Ca4TeSeF4 (space group No. 65)
functional: GGA-PBEsol
remark: doubtful: it relaxed to a cell whose proportions differ from the given one's by over 8%
static εr: 17.0

ordered Sn0.5Si0.5O2 (space group No. 82)
functional: HSE06
average volume per atom: 18.4 Å³ per atom